{"formula": "Mg2LiRb3Cl8", "sg": "P-3m1, No. 164", "xc": "r2SCAN+rVV10 shifted to the HSE06 gap", "direct absorption onset at α = 1 μm⁻¹ [eV]": 6.57, "calculated onset energy in excess of the band gap E_g [eV]": 0.17, "direct absorption onset at α = 10 μm⁻¹ [eV]": 7.30, "direct absorption coefficient at 589 nm [per μm]": 0.00, "ideal solar cell efficiency for a 0.5 μm thick absorber with direct absorption only [%]": 0.0}
{"formula": "Al4BaSe7", "sg": "Pc, No. 7", "xc": "r2SCAN+rVV10 shifted to the HSE06 gap", "direct absorption onset at α = 1 μm⁻¹ [eV]": 3.74, "calculated onset energy in excess of the band gap E_g [eV]": 0.40, "direct absorption onset at α = 10 μm⁻¹ [eV]": 4.19, "direct absorption coefficient at 589 nm [per μm]": 0.00, "ideal solar cell efficiency for a 0.5 μm thick absorber with direct absorption only [%]": 0.6}
{"formula": "TlPmSe2O8", "sg": "C2/m, No. 12", "xc": "r2SCAN shifted to the HSE06 gap", "remark": "4f levels left out", "direct absorption onset at α = 1 μm⁻¹ [eV]": 5.69, "calculated onset energy in excess of the band gap E_g [eV]": 0.26, "direct absorption onset at α = 10 μm⁻¹ [eV]": 5.99, "direct absorption coefficient at 589 nm [per μm]": 0.00, "ideal solar cell efficiency for a 0.5 μm thick absorber with direct absorption only [%]": 0.0}
{"formula": "Rb2Cu(H2P2O7)2·2H2O", "sg": "P-1, No. 2", "xc": "r2SCAN shifted to the HSE06 gap", "direct absorption onset at α = 1 μm⁻¹ [eV]": 6.29, "calculated onset energy in excess of the band gap E_g [eV]": 1.72, "direct absorption onset at α = 10 μm⁻¹ [eV]": 7.00, "direct absorption coefficient at 589 nm [per μm]": 0.00, "ideal solar cell efficiency for a 0.5 μm thick absorber with direct absorption only [%]": 0.0}
{"formula": "ScCa2F7", "sg": "P2_1/c, No. 14", "xc": "r2SCAN shifted to the HSE06 gap", "direct absorption onset at α = 1 μm⁻¹ [eV]": 9.09, "calculated onset energy in excess of the band gap E_g [eV]": 0.04, "direct absorption onset at α = 10 μm⁻¹ [eV]": 9.50, "direct absorption coefficient at 589 nm [per μm]": 0.00, "ideal solar cell efficiency for a 0.5 μm thick absorber with direct absorption only [%]": 0.0}
{"formula": "U3Sr4BaO14", "sg": "Cmce, No. 64", "xc": "r2SCAN shifted to the HSE06 gap", "direct absorption onset at α = 1 μm⁻¹ [eV]": 4.40, "calculated onset energy in excess of the band gap E_g [eV]": 0.42, "direct absorption onset at α = 10 μm⁻¹ [eV]": 4.90, "direct absorption coefficient at 589 nm [per μm]": 0.00, "ideal solar cell efficiency for a 0.5 μm thick absorber with direct absorption only [%]": 0.0}
{"formula": "Sc2CaBaF10", "sg": "I4/mmm, No. 139", "xc": "r2SCAN shifted to the HSE06 gap", "direct absorption onset at α = 1 μm⁻¹ [eV]": 8.59, "calculated onset energy in excess of the band gap E_g [eV]": 0.03, "direct absorption onset at α = 10 μm⁻¹ [eV]": 8.69, "direct absorption coefficient at 589 nm [per μm]": 0.00, "ideal solar cell efficiency for a 0.5 μm thick absorber with direct absorption only [%]": 0.0}
{"formula": "BaTeCl6", "sg": "C2/m, No. 12", "xc": "r2SCAN+rVV10 shifted to the HSE06 gap", "direct absorption onset at α = 1 μm⁻¹ [eV]": 2.81, "calculated onset energy in excess of the band gap E_g [eV]": 0.13, "direct absorption onset at α = 10 μm⁻¹ [eV]": 2.97, "direct absorption coefficient at 589 nm [per μm]": 0.00, "ideal solar cell efficiency for a 0.5 μm thick absorber with direct absorption only [%]": 6.6}
{"formula": "SrAl2O4", "sg": "P21", "xc": "r2SCAN shifted to the HSE06 gap", "direct absorption onset at α = 1 μm⁻¹ [eV]": 6.60, "calculated onset energy in excess of the band gap E_g [eV]": 0.65, "direct absorption onset at α = 10 μm⁻¹ [eV]": 7.25, "direct absorption coefficient at 589 nm [per μm]": 0.00, "ideal solar cell efficiency for a 0.5 μm thick absorber with direct absorption only [%]": 0.0}
{"formula": "Rb4PrAc3O8", "sg": "R-3m", "xc": "r2SCAN shifted to the HSE06 gap", "remark": "4f levels left out", "direct absorption onset at α = 1 μm⁻¹ [eV]": 4.57, "calculated onset energy in excess of the band gap E_g [eV]": 0.24, "direct absorption onset at α = 10 μm⁻¹ [eV]": 5.12, "direct absorption coefficient at 589 nm [per μm]": 0.00, "ideal solar cell efficiency for a 0.5 μm thick absorber with direct absorption only [%]": 0.0}
{"formula": "C4H5ON2I", "sg": "P-1, No. 2", "xc": "r2SCAN+rVV10 shifted to the HSE06 gap", "direct absorption onset at α = 1 μm⁻¹ [eV]": 4.86, "calculated onset energy in excess of the band gap E_g [eV]": 0.28, "direct absorption onset at α = 10 μm⁻¹ [eV]": 5.10, "direct absorption coefficient at 589 nm [per μm]": 0.00, "ideal solar cell efficiency for a 0.5 μm thick absorber with direct absorption only [%]": 0.0}
{"formula": "UCa2F8", "sg": "I4/mmm, No. 139", "xc": "r2SCAN+U shifted to the HSE06 gap", "direct absorption onset at α = 1 μm⁻¹ [eV]": 6.50, "calculated onset energy in excess of the band gap E_g [eV]": 3.04, "direct absorption onset at α = 10 μm⁻¹ [eV]": 7.00, "direct absorption coefficient at 589 nm [per μm]": 0.00, "ideal solar cell efficiency for a 0.5 μm thick absorber with direct absorption only [%]": 0.1}